| Compound | Case | Functional | Shortest Bi–O separation, defect charge +1 [Å] | Magnitude of the Bi displacement from its lattice site for defect charge +1 [Å] | Shortest Bi–O separation, defect charge 0 [Å] | Magnitude of the Bi displacement from its lattice site for defect charge 0 [Å] |
|---|---|---|---|---|---|---|
| rhombohedral BTO | bismuth-on-barium substitution | HSE06 | 2.24 | 0.60 | 2.24 | 0.61 |